DFT results

Li2MgMn3O8 in R-3m (-2.4% uniaxial strain along [0001]) was studied in PET-OMat-S (machine-learned potential), where its strain-induced change in total energy equals 3.123 meV atom⁻¹ and its tension-positive uniaxial stress equals -4.050 GPa.
Within RPBE, hexagonal Na3Sb in P63/mmc (-0.8% biaxial strain in the (0001) plane) is found to have a strain-induced change in total energy of 1.068 meV atom⁻¹ and an average in-plane stress (tensile positive) of -0.424 GPa.
Within CHGNet 0.3.0 (machine-learned potential), a sheet of WTe2 (-0.8% uniaxial strain in its plane, at right angles to a shortest lattice vector) is found to have a strain-induced change in total energy of 0.289 meV atom⁻¹ and a σ2D (uniaxial, tensile positive) of -0.327 N/m.
Within PET-MAD-S 1.6 (machine-learned potential), ordered In0.5Ga0.5N in P3m1, no. 156 (uniaxially strained by +0.75% along [1-100]) is found to have a strain-induced change in total energy of 0.399 meV atom⁻¹ and a tension-positive uniaxial stress of 1.390 GPa.
Within GGA-PBE, NbO4W in Cmmm, no. 65 (-2.4% [100] uniaxial strain, lateral dimensions fixed) is found to have a strain-induced change in total energy of 14.13 meV atom⁻¹ and a tension-positive uniaxial stress of -16.31 GPa.
cubic diamond (carbon) (under biaxial strain of +1% in the (001) plane) was studied in PBEsol+D3(BJ), where its strain-induced change in total energy equals 3.682 meV atom⁻¹ and its average in-plane stress (tensile positive) equals 11.45 GPa.
Ba2O6SnTi in P4/mmm, no. 123 (uniaxially strained by +1% along [100]) was studied in PET-OMAD-S+D3(BJ) (machine-learned potential), where its strain-induced change in total energy equals 1.085 meV atom⁻¹ and its tension-positive uniaxial stress equals 2.635 GPa.
Within PET-MAD-S 1.6 (machine-learned potential), PbCaSb4O12 in P-31m (+1% uniaxial strain along [1-100]) is found to have a strain-induced change in total energy of 0.723 meV atom⁻¹ and a tension-positive uniaxial stress of 1.686 GPa.
delafossite copper(I) aluminate in R-3m, no. 166 (under biaxial strain of +1.6% in the (0001) plane) was studied in PET-OMat-S (machine-learned potential), where its strain-induced change in total energy equals 4.968 meV atom⁻¹ and its average in-plane stress (tensile positive) equals 4.690 GPa.
Within MACE-MPA-0 (machine-learned potential), Rb4VS4 in P-43m (-2% biaxial strain in the (110) plane) is found to have a strain-induced change in total energy of 1.570 meV atom⁻¹ and an average in-plane stress (tensile positive) of -0.454 GPa.
Ba2TiTaO6 in P4/mmm (-2.25% biaxial strain in the (001) plane) was studied in MACE-MPA-0 (machine-learned potential), where its strain-induced change in total energy equals 14.57 meV atom⁻¹ and its average in-plane stress (tensile positive) equals -7.814 GPa.
Within MACE-MPA-0 (machine-learned potential), a free-standing 2D crystal of molybdenum dioxydibromide (biaxially strained in plane by +0.5%) is found to have a strain-induced change in total energy of 0.513 meV atom⁻¹ and an avg. in-plane σ2D (tension > 0) of 0.519 N/m.